Calculated properties

- Rb₂LiPO₄ [Cmc2₁]: r²SCAN elastic constant (C11) 100 GPa, elastic constant (C12) 22.0 GPa, elastic constant (C13) 14.3 GPa, elastic constant (C22) 59.2 GPa, elastic constant (C23) 26.9 GPa, elastic constant (C33) 73.9 GPa
- MgV₂O₄ [P1]: r2SCAN+U elastic constant (C45) -0.8 GPa, elastic constant (C46) 0.2 GPa, elastic constant (C56) 19.9 GPa
- LaY₅Se₆ [C2/m]: r²SCAN elastic constant (C44) 64.7 GPa, elastic constant (C55) 63.5 GPa, elastic constant (C66) 40.3 GPa, elastic constant (C15) -33.8 GPa, elastic constant (C25) 33.6 GPa, elastic constant (C35) -0.1 GPa
- La4Cu3MoO12 [P21/m]: r²SCAN elastic constant (C46) 1.7 GPa
- Ag3CuS2 [P1]: r²SCAN elastic constant (C44) 13.4 GPa, elastic constant (C55) 12.8 GPa, elastic constant (C66) 9.9 GPa, elastic constant (C14) 2.6 GPa, elastic constant (C15) 5.2 GPa, elastic constant (C16) -6.3 GPa
- CuZr₅S₁₀ [P1]: r²SCAN elastic constant (C44) 33.8 GPa, elastic constant (C55) 42.4 GPa, elastic constant (C66) 22.5 GPa, elastic constant (C14) 8.8 GPa, elastic constant (C15) -2.0 GPa, elastic constant (C16) 3.3 GPa
- CrRh₄ [I4/m]: r²SCAN elastic constant (C16) -33.0 GPa
- KSrScSi₂O₇ [P2₁/c]: r²SCAN elastic constant (C11) 207 GPa, elastic constant (C12) 64.1 GPa, elastic constant (C13) 53.0 GPa, elastic constant (C22) 187 GPa, elastic constant (C23) 41.8 GPa, elastic constant (C33) 182 GPa
- SrPd₄O₈ [R3̄m]: r²SCAN elastic constant (C11) 203 GPa, elastic constant (C12) 73.8 GPa, elastic constant (C13) 44.0 GPa, elastic constant (C33) 95.3 GPa, elastic constant (C44) 21.3 GPa, elastic constant (C14) -6.3 GPa
- Pt₂AuIn [I4/mmm]: r²SCAN elastic constant (C11) 229 GPa, elastic constant (C12) 160 GPa, elastic constant (C13) 171 GPa, elastic constant (C33) 237 GPa, elastic constant (C44) 57.5 GPa, elastic constant (C66) 64.9 GPa
- MgTa₂N₄ [Cmcm]: r²SCAN elastic constant (C11) 595 GPa, elastic constant (C12) 77.4 GPa, elastic constant (C13) 85.9 GPa, elastic constant (C22) 415 GPa, elastic constant (C23) 148 GPa, elastic constant (C33) 350 GPa
- C₁₂H₁₈NiO₄ [P1̄]: r2SCAN+rVV10 elastic constant (C11) 22.0 GPa, elastic constant (C12) 9.3 GPa, elastic constant (C13) 18.0 GPa, elastic constant (C22) 21.9 GPa, elastic constant (C23) 5.8 GPa, elastic constant (C33) 20.9 GPa
- La₃Au₄Sn₂ [C2/m]: r²SCAN elastic constant (C46) -3.6 GPa
- SrZn2Al4 [Cmmm]: r²SCAN elastic constant (C44) 50.6 GPa, elastic constant (C55) 41.9 GPa, elastic constant (C66) 45.4 GPa
- Cu2AuAl [I-4m2]: r²SCAN elastic constant (C11) 177 GPa, elastic constant (C12) 142 GPa, elastic constant (C13) 142 GPa, elastic constant (C33) 183 GPa, elastic constant (C44) 64.1 GPa, elastic constant (C66) 82.1 GPa
- YSc₂Al₉ [P4/mmm]: r²SCAN elastic constant (C11) 189 GPa, elastic constant (C12) 39.4 GPa, elastic constant (C13) 40.0 GPa, elastic constant (C33) 188 GPa, elastic constant (C44) 77.7 GPa, elastic constant (C66) 77.1 GPa
- Y₂AlS [Cmcm]: r²SCAN elastic constant (C11) 69.0 GPa, elastic constant (C12) 61.1 GPa, elastic constant (C13) 78.1 GPa, elastic constant (C22) 186 GPa, elastic constant (C23) 25.5 GPa, elastic constant (C33) 135 GPa
- LaNi₄Ge [Cmmm]: r²SCAN elastic constant (C44) 37.7 GPa, elastic constant (C55) 83.7 GPa, elastic constant (C66) 41.9 GPa
- Si₂Te₃ [P3̄1m]: r2SCAN+rVV10 elastic constant (C11) 87.5 GPa, elastic constant (C12) 33.0 GPa, elastic constant (C13) 12.0 GPa, elastic constant (C33) 34.9 GPa, elastic constant (C44) 7.0 GPa, elastic constant (C15) -5.2 GPa
- Ba₆Fe₈S₁₅ [I4/m]: r²SCAN elastic constant (C16) 3.7 GPa
- olivine-type CaMnGeO₄: r2SCAN+U elastic constant (C11) 137 GPa, elastic constant (C12) 72.2 GPa, elastic constant (C13) 70.9 GPa, elastic constant (C22) 158 GPa, elastic constant (C23) 81.4 GPa, elastic constant (C33) 206 GPa
- ScGa₂ [Imma]: r²SCAN elastic constant (C44) 64.3 GPa, elastic constant (C55) 53.1 GPa, elastic constant (C66) 73.7 GPa
- Ag₂SiTe₃ [Cc]: r2SCAN+rVV10 elastic constant (C46) -4.5 GPa
- La₂Au₃Ga [Pmm2]: r²SCAN elastic constant (C44) 25.3 GPa, elastic constant (C55) 19.8 GPa, elastic constant (C66) 24.8 GPa